With r²SCAN, we obtain for HfZr5N3 [Cmmm, orthorhombic] a ρλ along the worst axis of 27.7 ×10⁻¹⁶ Ω m².
Calculations on AgMnO3 [Cmmm, orthorhombic] with r2SCAN+U yield a ρλ along the worst axis of 62.1 ×10⁻¹⁶ Ω m² and a charge-current spin polarization P_j of -6 %.